DFT results

r²SCAN run on SnI2·2H2O (I-4m2) (remark: or more) finished: electron mass in the heaviest direction = 50 mₑ, hole mass in the heaviest direction = 50 mₑ
r2SCAN+rVV10 run on InSn2Br5 (I4/mcm) (remark: or more) finished: electron mass in the heaviest direction = 50 mₑ